Calculated properties

crystal	space group	system	functional	remark	result
tetragonal NbNiCo2	P4/mmm, tetragonal	-	r2SCAN	-	density of electronic states g(E) within roughly 0.2 eV on either side of the Fermi level 0.321 states/eV per atom; mean carrier speed at the Fermi energy 3.654 10⁵ m/s; degree of spin polarisation around EF -78.51 %; highest spin moment of any atom 0.625 Bohr magnetons
CoRuGeSi	P21	on the lattice of CoNiGeSi	LDA	-	density of electronic states g(E) within roughly 0.2 eV on either side of the Fermi level 0.795 states/eV per atom; highest spin moment of any atom 0.000 Bohr magnetons
CsCl-type CaTl	Pm-3m, cubic	-	RPBE	-	density of electronic states g(E) within roughly 0.2 eV on either side of the Fermi level 0.536 states/eV per atom; mean carrier speed at the Fermi energy 8.958 10⁵ m/s
Ta2TiC3	P-3m1	-	PBEsol	-	density of electronic states g(E) within roughly 0.2 eV on either side of the Fermi level 0.311 states/eV per atom
tetragonal PbSiGe2	P-4m2, tetragonal	-	LDA	doubtful	density of electronic states g(E) within roughly 0.2 eV on either side of the Fermi level 0.047 states/eV per atom
cubic BaSrSn6	Fm-3m, cubic	-	r2SCAN	doubtful: the k-mesh, or the interpolation on it, may be too coarse	density of electronic states g(E) within roughly 0.2 eV on either side of the Fermi level 0.362 states/eV per atom
tetragonal NbZrCrN3	I4mm, tetragonal	-	PBE	not the ground state	density of electronic states g(E) within roughly 0.2 eV on either side of the Fermi level 0.386 states/eV per atom; degree of spin polarisation around EF -3.62 %
WMoGe2Si2	Cmmm	+2.25% shear strain between [100] and [010]	PBE	-	density of electronic states g(E) within roughly 0.2 eV on either side of the Fermi level 0.168 states/eV per atom; E_strained − E_unstrained 3.947 meV per atom; tangential stress 3.798 GPa
trigonal Hf4Al2CN	P-3m1, trigonal	-0.8% equibiaxial strain in (0001)	PBE	-	density of electronic states g(E) within roughly 0.2 eV on either side of the Fermi level 0.355 states/eV per atom; E_strained − E_unstrained 1.757 meV per atom; mean biaxial stress (tension positive) -2.107 GPa
tetragonal Pd3Bi2AlCl2	I-4m2, tetragonal	P = 2 GPa	r²SCAN+rVV10	-	density of electronic states g(E) within roughly 0.2 eV on either side of the Fermi level 0.286 states/eV per atom
Ti3WIrCu5	Amm2	at 4 GPa	r2SCAN	-	density of electronic states g(E) within roughly 0.2 eV on either side of the Fermi level 0.624 states/eV per atom
Te	Pm-3m	-2% biaxial strain in the (001) plane	WC	-	density of electronic states g(E) within roughly 0.2 eV on either side of the Fermi level 0.534 states/eV per atom; mean carrier speed at the Fermi energy 15.98 10⁵ m/s
trigonal CoPdNiSi6	P3m1, trigonal	-	revTPSS	-	density of electronic states g(E) within roughly 0.2 eV on either side of the Fermi level 0.204 states/eV per atom
RhRu2	P-3m1	-	r2SCAN	-	density of electronic states g(E) within roughly 0.2 eV on either side of the Fermi level 1.045 states/eV per atom; mean carrier speed at the Fermi energy 5.441 10⁵ m/s
orthorhombic SnSi3C2Ge2	Pmm2, orthorhombic	+3% equibiaxial strain in (001)	PBEsol	-	density of electronic states g(E) within roughly 0.2 eV on either side of the Fermi level 0.232 states/eV per atom; E_strained − E_unstrained 15.88 meV per atom; mean biaxial stress (tension positive) 4.877 GPa
trigonal ZrTiVN3	P3m1, trigonal	-	MS2	-	density of electronic states g(E) within roughly 0.2 eV on either side of the Fermi level 0.497 states/eV per atom